First-principles data

ωB97X-D3(BJ) gives gaseous nPrNH2 (name: propylamine) a Hirshfeld charge on the CH3 group of 0.01 e, a least positive Hirshfeld charge on one CH2 group of -0.01 e, a most positive Hirshfeld charge on one CH2 group of 0.05 e and a Hirshfeld charge on the NH2 group of -0.05 e.
ωB97X-D3(BJ) predicts that gaseous nBuSH⁺ (doublet, cation of: 1-butanethiol) has a Hirshfeld charge on the CH3 group of 0.11 e, a least positive Hirshfeld charge on one CH2 group of 0.08 e, a most positive Hirshfeld charge on one CH2 group of 0.16 e, a Hirshfeld charge on the SH group of 0.56 e, a Hirshfeld spin population on the CH3 group of 0.14 and a lowest Hirshfeld spin population on one CH2 group of 0.03.
ωB97X-D3(BJ) gives gaseous C2H5Br⁺ (doublet, cation of: bromoethane) a Hirshfeld charge on the CH3 group of 0.19 e, a Hirshfeld charge on the CH2 group of 0.21 e, a Hirshfeld charge on the Br atom of 0.59 e, a Hirshfeld spin population on the CH3 group of 0.08, a Hirshfeld spin population on the CH2 group of 0.04 and a Hirshfeld spin population on the Br atom of 0.87.
ωB97X-D3(BJ) gives gaseous MeNO2 (name: nitromethane) a Hirshfeld charge on the CH3 group of 0.19 e, a Hirshfeld charge on the N atom of 0.21 e and a Hirshfeld charge on each O atom of -0.20 e.
ωB97X-D3(BJ) predicts that gaseous tfac (name: the neutral radical of the trifluoroacetylacetonato ligand) has a Hirshfeld charge on the CH3 group of 0.07 e, a least positive Hirshfeld charge on one C atom that bears no H of 0.11 e, a most positive Hirshfeld charge on one C atom that bears no H of 0.23 e, a least positive Hirshfeld charge on one O atom of -0.23 e, a most positive Hirshfeld charge on one O atom of -0.19 e and a Hirshfeld charge on the CH group of 0.10 e.